When As2CeGdO2Zn2 in P4mm is calculated with DFT (r2SCAN), the electric field gradient V_zz at Gd is 17.5 ×10²¹ V/m², the gadolinium electric field gradient (EFG) asymmetry parameter is 0.06, the abs(C_Q) for Gd is 538 MHz, the frequency of the uppermost Gd NQR line is 269 MHz, the electric field gradient V_zz at Zn is -0.85 ×10²¹ V/m² and the zinc electric field gradient (EFG) asymmetry parameter is 0.38.
We ran DFT (r2SCAN) on 6H-AlCaSi in P63/mmc and found that its unscreened Drude plasma frequency ħω_p is 3.60 eV, its smallest principal Drude plasma energy ħω_p is 2.25 eV, its lowest bulk plasmon energy is 13.84 eV, its solar absorptivity of the opaque material is 56 %, its VLT (10 nm film) is 41 % and its width of the hyperbolic region is 0.00 eV.
When Ca2Ga3Si in Cm is calculated with DFT (r2SCAN), the electric field gradient V_zz at Si is 2.04 ×10²¹ V/m² and the silicon electric field gradient (EFG) asymmetry parameter is 0.62.
When FrYCdS3 in Cmcm is calculated with r²SCAN+rVV10 shifted to the HSE06 gap, the direct-transition absorption onset at α = 1 × 10⁴ cm⁻¹ is 3.72 eV, the theoretical onset energy in excess of the band gap E_g is 0.05 eV, the direct-transition absorption onset at α = 10 × 10⁴ cm⁻¹ is 4.17 eV, the α_direct at λ = 589 nm is 0.00 per μm and the maximum theoretical PV efficiency for a 0.5-micrometer-thick absorber (direct absorption only) is 0.5 %.
When Cd2GaPt in P63/mmc is calculated with DFT (r2SCAN), the spectral reflectance R(λ) at 450 nm is 60 %, the spectral reflectance R(λ) at 550 nm is 58 %, the spectral reflectance R(λ) at 633 nm is 58 % and the spectral reflectance R(λ) at 650 nm is 58 %.
When Mo2Ti6Zr in P-3m1 is calculated with DFT (r2SCAN), the Bader volume averaged over Zr sites is 20.8 Å^3, the Bader volume averaged over Ti sites is 15.2 Å^3 and the Bader volume averaged over Mo sites is 22.2 Å^3.
We ran r²SCAN shifted to the HSE06 gap on BaNpO6Ta in P-31c and found that its ordinary refractive index at 589 nm is 2.07 and its refractive index for 589 nm light polarised parallel to the c-axis is 1.84.
When Cd2Cs2S2Se in C2/m is calculated with r²SCAN+rVV10, the electron effective mass is 0.29 mₑ.